Computed values

Ti7CN6 [R-3m, #166], -1.2% uniaxial strain along [0001] / PET-OMat-S (machine-learned potential) / energy difference ΔE with respect to the unstrained lattice: 1.609 meV atom⁻¹ / uniaxial stress (+ tensile, − compressive): -4.411 GPa
laitakarite (Bi4Se3) [R-3m], +1% biaxial strain in the (11-20) plane / PBE+D3(BJ) / energy difference ΔE with respect to the unstrained lattice: 1.159 meV atom⁻¹ / mean in-plane normal stress in the tension-positive convention: 0.669 GPa
NaLiS2 [P6_3/mmc, #194], +0.75% biaxial strain in the (0001) plane / HSE (remark: doubtful: it includes the strain energy of another functional's geometry) / energy difference ΔE with respect to the unstrained lattice: 0.929 meV atom⁻¹
β-Y2Si2O7 [C2/m], +3.38% shear strain between [010] and [100] / PBEsol0 (remark: doubtful: it includes the strain energy of another functional's geometry) / energy difference ΔE with respect to the unstrained lattice: 2.563 meV atom⁻¹